Simulation summary

crystal	system	functional	remark	result
V_O + H near the interface of a-SiO$_2$ on a-InGaZnO$_4$	1.5 Å into the amorphous SiO2 from interface 2	r²SCAN	one site in one model; the passivant doesn't stay bonded at the defect; this method missed its lab check	O-H bond length (charge state +3) 0.982 Å; harmonic O-H stretch wavenumber (charge state +3) 3343 cm-1; anharmonic O-H stretch wavenumber (charge state +3) 3046 cm-1; harmonic O-D stretch wavenumber (charge state +3) 2434 cm-1; anharmonic O-D stretch wavenumber (charge state +3) 2277 cm-1
N dangling bond (backed by two Si) with added OH near the interface of nitrided SiO2 on Si(001)	2.0 Å into the amorphous SiO2 from interface 2	r²SCAN	one site in one model; this method missed its lab check	O-H bond length (charge state 0) 0.972 Å; harmonic O-H stretch wavenumber (charge state 0) 3588 cm-1; anharmonic O-H stretch wavenumber (charge state 0) 3371 cm-1; harmonic O-D stretch wavenumber (charge state 0) 2612 cm-1; anharmonic O-D stretch wavenumber (charge state 0) 2497 cm-1
O-vacancy–2H complex near the interface of an Al$_2$O$_3$ overlayer on GaN(0001)	4.8 Å into the amorphous Al2O3 from interface 1, the Ga face, (0001), of GaN against Al2O3	r²SCAN	one site in one model; this method missed its lab check	O-H bond length (charge state +2) 0.973 Å; harmonic O-H stretch wavenumber (charge state +2) 3444 cm-1; anharmonic O-H stretch wavenumber (charge state +2) 3142 cm-1; harmonic O-D stretch wavenumber (charge state +2) 2507 cm-1; anharmonic O-D stretch wavenumber (charge state +2) 2348 cm-1
C dangling bond (backed by three Si) with added OH near the interface of Al2O3 on 4H-SiC(0001)	1.1 Å into the 4H-SiC from interface 2, the C face, (000-1), of 4H-SiC against Al2O3	r²SCAN	one site in one model; the passivant also bonds to other atoms; its depth differs with its charge; this method missed its lab check	O-H bond length (charge state 0) 0.989 Å; harmonic O-H stretch wavenumber (charge state 0) 3139 cm-1; anharmonic O-H stretch wavenumber (charge state 0) 2771 cm-1; harmonic O-D stretch wavenumber (charge state 0) 2285 cm-1; anharmonic O-D stretch wavenumber (charge state 0) 2094 cm-1